DFT results

Calculations on oxygen vacancy occupied by one hydrogen atom in low-density amorphous InGaZnO₄ (ρ = 5.53 g/cm³) (q = 0, H bound to Ga (1.66 Å), In (2.17 Å) and In (2.34 Å), with its nearest O at 2.54 Å) with DFT (r2SCAN) (remark: a learned potential made the glass) yield a Bader charge of H of -0.49 e. With DFT (r2SCAN), we obtain for V_O containing one H in amorphous In_1Ga_3Zn_2O_x (q = 0, H–Ga = 1.55 and 2.00 Å, nearest O at 2.24 Å from H) (remark: a learned potential made the glass) a Bader charge of H of -0.42 e. With DFT (r2SCAN), we obtain for V_O containing one H in amorphous In_1Ga_1Zn_4O_x (q = 0, d(H–Ga) = 1.68 Å, d(H–Zn) = 1.75 Å, d_min(H···O) = 2.78 Å) (remark: a learned potential made the glass) a Bader charge of H of -0.47 e. With DFT (r2SCAN), we obtain for an added hydrogen atom in amorphous Ni₅₀Zr₅₀ (2.05, 2.09, 2.16 and 2.16 Å from four nearby zirconium atoms, at one cell's lowest-energy site) (remark: a learned potential made the glass) a Bader charge of H of -0.77 e, a rough partial volume of H of 0.4 Å³ and a largest displacement of a host atom (one of Zr) of 0.09 Å. With DFT (r2SCAN), we obtain for H trapped at a vacancy of C in W2C [P-31m] (the lowest of the inequivalent C sites, H next to 6 W) a Bader charge of H of -0.49 e and a Bader volume of H of 3.4 Å³. Calculations on interstitial hydrogen (Hᵢ) diffusion in TiRu [Pm3̄m] (highest saddle point along the three-dimensional migration path, H adjacent to 1 Ru and 2 Ti) with DFT (r2SCAN) yield a Bader charge of H of -0.46 e and a Bader volume of H of 3.5 Å³. Calculations on (110) cleavage through a layer of interstitial H in InP (indium phosphide) [F4̄3m] (8.11 H per nm² or 2 per primitive cell of the plane, neutral cell, cut between atomic planes 2.09 Å apart, with In and P outermost on both sides, with H in the crystal before cleaving) with DFT (r2SCAN) (remark: the guests' form in the crystal is probably only metastable) yield a Bader charge of H (the lower of its 2 distinct values) of -0.05 e, a Bader charge of H (the higher of its 2 distinct values) of -0.04 e, a shortest H-H distance of 0.745 Å and an expansion normal to the sheet of 0.14 Å. With DFT (r2SCAN), we obtain for H bound to the Ni vacancy in NiAl (nickel monoaluminide) [Pm3̄m] (H coordinated by 1 Ni) a Bader charge of H of -0.68 e and a Bader volume of H of 6.1 Å³. With DFT (r2SCAN), we obtain for an O vacancy holding one H in amorphous In-Ga-Zn oxide (In:Ga:Zn = 3:1:2) (charge 0, with H bonded to Zn at 1.74 Å, In at 1.87 Å, In at 2.37 Å, and 2.60 Å from the nearest O) (remark: a learned potential made the glass) a Bader charge of H of -0.48 e. Calculations on V_O containing one H in amorphous In_2Ga_3Zn_1O_x (q = 0, d(H–Ga) = 1.53 Å, d_min(H···O) = 2.33 Å) with DFT (r2SCAN) (remark: a learned potential made the glass) yield a Bader charge of H of -0.39 e. With DFT (r2SCAN), we obtain for H trapped at a vacancy of Si in RuSi [Pm-3m] (H next to 2 Ru and 2 Si) a Bader charge of H of -0.11 e and a Bader volume of H of 3.8 Å³. With DFT (r2SCAN), we obtain for cleavage through a sheet of interstitial H in the (111) plane of Si [Fd-3m] (3.9 H per nm² or 1 per 2 primitive cells of the plane, neutral cell, cut between atomic planes 2.36 Å apart, with H in the crystal before cleaving) a Bader charge of H of -0.66 e, a shortest H-Si distance of 1.649 Å and an expansion normal to the sheet of 0.33 Å. With RPBE, we obtain for a hydrogen interstitial defect in Co (cobalt) [P6₃/mmc] (ferromagnetic state, most favorable site, H–Co coordination number 6) a Bader charge of H of -0.29 e, a Bader volume of H of 2.8 Å³, a magnetic moment of H of 0.02 μB and a change in total magnetic moment from the perfect crystal of -0.5 μB. Calculations on cleavage through a sheet of interstitial H in the (100) plane of Mo [Im-3m] (20.14 H per nm² or 2 per primitive cell of the plane, neutral cell, cut between atomic planes 1.58 Å apart, with H in the crystal before cleaving) with DFT (r2SCAN) (remark: r2SCAN probably overstates the clean faces' magnetism) yield a Bader charge of H of -0.50 e, a shortest H-Mo distance of 1.959 Å and an expansion normal to the sheet of 0.68 Å. With DFT (r2SCAN), we obtain for a hydrogen interstitial defect in Mo₃Si (trimolybdenum silicide) [Pm3̄n] (energetically preferred site, H with 4 neighboring Mo) a Bader charge of H of -0.48 e and a Bader volume of H of 3.2 Å³. With DFT (r2SCAN), we obtain for an added hydrogen atom in amorphous Ta₄N₅ (in one cell, at the highest saddle of the easiest endless path, with nearby atoms N 1.25, N 1.36, Ta 2.06, Ta 2.40, Ta 2.59 Å away) (remark: a learned potential made the glass) a Bader charge of H of 0.44 e, a rough partial volume of H of 0.1 Å³ and a largest displacement of a host atom (one of Ta) of 0.29 Å.